According to r2SCAN+SOC, Ge_Al in Ta3Ru4Al in P4/mmm (1 in 4) (remark: doubtful: it includes the strain energy of another functional's geometry) has a substitution energy of 1.4 eV.
According to PBEsol, Si_P in Al8PAs6Sb in Pmm2 (1 in 4) (remark: doubtful) has a substitution energy of 2.2 eV.
At the optB88-vdW level, Hg substituting for Ga (site 1 of 3) in InGa3Te3Se in P3m1 (1 in 12) (remark: doubtful: it includes the strain energy of another functional's geometry) shows a substitution energy of 0.6 eV.
At the PET-OMat-S (machine-learned potential) level, Li_Ga in BaZnGa in P-6m2 (1 in 8) shows a substitution energy of 0.8 eV.
At the MACE-MPA-0 (machine-learned potential) level, Cd_Al (site 5 of 5) in Ag3Al5 in P4mm (1 in 20) shows a substitution energy of 0.3 eV.
According to r2SCAN+rVV10, Li_As (8-fold site) in NbAs2 in C2/m (1 in 24) has a substitution energy of 2.3 eV.
According to optB86b-vdW, Cl_S (3-fold site) in Chevrel-phase Mo3S4 (1 in 16) (remark: doubtful: it includes the strain energy of another functional's geometry) has a substitution energy of -0.4 eV.
At the optPBE-vdW level, Ge_Al (site 3 of 3) in Au8Al3 in R-3c (1 in 12) (remark: doubtful: it includes the strain energy of another functional's geometry) shows a substitution energy of 1.4 eV.
At the WC level, Se_Si in Si2CN4 in Pc (1 in 8) (remark: doubtful: it includes the strain energy of another functional's geometry) shows a substitution energy of 6.4 eV.
At the PBEsol level, Cr_Nb in Ta2NbWC3 in R3m (1 in 4) shows a substitution energy of 2.0 eV.
According to SevenNet-0 (machine-learned potential), Pb substituting for Ga in Sr5Ga2Al3Sn in P-6m2 (1 in 6) has a substitution energy of 0.1 eV.
According to PBEsol, Sb_Ti in Hf2TiSiO8 in I-4m2 (1 in 4) has a substitution energy of 7.4 eV.
At the HSE06 level, Te_At in PbAt2 in C2/m (1 in 24) (remark: doubtful: it includes the strain energy of another functional's geometry) shows a substitution energy of 2.2 eV.
According to SevenNet-0 (machine-learned potential), Pb_Ta (site 2 of 3) in ZrTaC2 in P3m1 (1 in 9) has a substitution energy of 5.7 eV.
At the HSE06 level, In_Ga in Mg5GaSn in P4/mmm (1 in 8) shows a substitution energy of 0.3 eV.
According to vdW-DF3-opt2, Cd_Pd (site 1 of 3) in Pd2Au3Cu in C2/m (1 in 12) (remark: doubtful: it includes the strain energy of another functional's geometry) has a substitution energy of -0.6 eV.
At the PBEsol level, Mg_In (next to 3 P and 1 Sb) in In3Al3P5Sb in Pm (1 in 6) shows a substitution energy of -0.3 eV.
According to HSE06, Ti_Bi in BGO (Bi4Ge3O12) (1 in 8) has a substitution energy of -3.5 eV.
At the r2SCAN+SOC level, Ru_Rh in Heusler Rh2CuSn (1 in 16) shows a substitution energy of 1.0 eV.
According to r2SCAN, Mn_Pd (site 1 of 2) in D022 TaPd3 in I4/mmm (1 in 27) (remark: doubtful: it includes the strain energy of another functional's geometry) has a substitution energy of 0.7 eV.
At the r2SCAN+SOC level, Ag substituting for Hg in MgHgSi2P4 in I-4 (1 in 5) (remark: doubtful: it includes the strain energy of another functional's geometry) shows a substitution energy of 0.8 eV.
According to LDA, Li_Se (site 1 of 2) in γ-InSe (1 in 14) (remark: doubtful: it includes the strain energy of another functional's geometry) has a substitution energy of 1.2 eV.
At the PET-MAD-S 1.6 (machine-learned potential) level, Nb_Zr in ZrIr2 in I4_1/amd (1 in 8) shows a substitution energy of 0.7 eV.
At the rVV10 level, I substituting for Se (site 5 of 5) in Mg3Cd3Se5Te in P3m1 (1 in 20) (remark: doubtful: it includes the strain energy of another functional's geometry) shows a substitution energy of 1.0 eV.